| Formula | Symmetry | System | Theory | Remark | Enthalpy of formation [eV/atom] | lab value |
|---|---|---|---|---|---|---|
| Zr6C5 | C2/m | - | PET-OMAD-S (machine-learned potential) | - | -0.92 | - |
| Al3PAsSb | P3m1 | - | PBEsol | doubtful: it includes the strain energy of another functional's geometry | -0.32 | - |
| TaNbO4 | Pmmm | - | MACE-MPA-0 (machine-learned potential) | - | -2.68 | - |
| orthorhombic lead monoxide | - | initial space group: Pbcm | rev-vdW-DF2 | - | -1.24 | formation enthalpy = -218.1 kJ/mol (massicot, 298.15 K) |
| KLaHfZrO6 | F-43m | - | r²SCAN | doubtful: it includes the strain energy of another functional's geometry | -3.50 | - |
| Nb4O5S5 | P-1 | - | r²SCAN | doubtful: it includes the strain energy of another functional's geometry | -1.67 | - |
| Fe2OS | R3m | - | PBE | - | -0.47 | - |
| NbTiSiGe | Pmmm | - | PET-MAD-S 1.6 (machine-learned potential) | - | -0.36 | - |
| Au2PdSn3 | R-3c | - | SevenNet-0 (machine-learned potential) | - | -0.30 | - |
| Sc6TeSe5 | P3m1 | - | LDA | doubtful: it includes the strain energy of another functional's geometry | -1.49 | - |
| ZrSnS4 | P2/m | - | PBE+D3(BJ) | - | -1.04 | - |
| ScInBN3 | P3m1 | - | LDA | - | -0.54 | - |
| WTi3N4 | P-3m1 | - | PET-OMAD-S (machine-learned potential) | - | -1.38 | - |
| Sb2FeAlO6 | C2/m | - | r²SCAN | doubtful: it includes the strain energy of another functional's geometry | -1.64 | - |
| MgZnAl4O8 | F-43m | - | WC | doubtful: it includes the strain energy of another functional's geometry | -2.93 | - |
| Hf4NbN5 | R-3m | - | MACE-MPA-0 (machine-learned potential) | - | -1.67 | - |
| NbTaMo2 | P4/mmm | - | PET-OMAD-S (machine-learned potential) | - | -0.14 | - |
| YAlO3 (yttrium orthoaluminate) | Pnma | - | MACE-MPA-0+D3(BJ) (machine-learned potential) | - | -3.58 | formation enthalpy = -1813.4 kJ/mol, or -3.7589 eV/atom (perovskite, 298 K) |
| Bi5SbTe6 | P3m1 | - | PET-OMat-S (machine-learned potential) | doubtful: it includes the strain energy of another functional's geometry | -0.17 | - |
| Ta3Cr3C4 | P3m1 | - | LDA | doubtful: it includes the strain energy of another functional's geometry | -0.20 | - |
| TiCu2Al | P4mm | - | r²SCAN | - | -0.22 | - |
| WMo3S8 | Cmcm | - | rev-vdW-DF2 | - | -1.09 | - |
| TaW2Nb2 | I4/mmm | - | MACE-MPA-0 (machine-learned potential) | - | -0.08 | - |
| LaAu3GeAl | P2/m | - | PBE | - | -0.56 | - |